Crystal, Symmetry, Method, Result
orthorhombic Sc2TiRh3, Cmmm, r2SCAN, Sc 3d electron count per atom (filled states) 1.8; DOS-weighted average of E − EF over occupied Sc 3d states -2.94 eV; Ti 3d electron count per atom (filled states) 2.7; DOS-weighted average of E − EF over occupied Ti 3d states -2.85 eV; Rh 4d electron count per atom (filled states) 8.4; DOS-weighted average of E − EF over occupied Rh 4d states -3.26 eV
rhombohedral Co2PtSn4, R-3m, r2SCAN, net magnetization 0.00 Bohr magnetons per atom
La3Pt8Ag, R3m, r2SCAN, volume-normalized absorption cross section of a small nanosphere in water (400–700 nm) 14 μm²/μm³; volume-normalized absorption cross section of a small nanosphere in water (700–1350 nm) 4.6 μm²/μm³
monoclinic K3Pu2ZrS6, C2/m, r2SCAN+rVV10, formation energy per atom -1.90 eV/atom